DFT results

| Crystal | Case | Theory | Remark | Desorption energy of the etching product [eV] |
|---|---|---|---|---|
| (111) CaF2 surface | reaction CaH* + F* → Ca vacancy + CaHF(g) at a top Ca atom (originally bonded to 7 F), 1.52 nm² surface cell | HSE06-D3(BJ)//r2SCAN+rVV10 | not checked against measurements | 6.23 |
| amorphous AlF3 model | reaction Al(CO)* + 3 F* → Al vacancy + AlF3(CO)(g) at a top Al atom (originally bonded to 5 F), 1.39 nm² surface cell | ωB97M-V//r2SCAN+rVV10 | not checked against measurements; a state may be metastable; one site of one small amorphous model | 3.60 |